DFT results

Formula & Space group & Functional & Weight fraction released as O$_{2}$ in the first step [%] \\
\hline
YBi$_{7}$W$_{2}$Te$_{2}$O$_{24}$ & P1 & r²SCAN+U & 0.2 \\